| crystal | case | expt. | theory | cell length a [Å] | c-axis length [Å] | calculated density [g cm⁻³] | mean nearest-neighbour distance [Å] | minimum first-shell coordination distance d$_{min}$ of Ru [Å] | maximum distance from Ru to its first-shell neighbors [Å] |
|---|---|---|---|---|---|---|---|---|---|
| rutile-type RuO$_{2}$ | under biaxial strain of -1.2% in the (001) plane | unstrained RuO2 (tetragonal, P42/mnm): a = 4.51, c = 3.11 Å, density 6970 kg/m³ (298 K) | DFT (PBEsol) | 4.415 | 3.121 | 7.264 | 1.919 | 1.919 | 1.970 |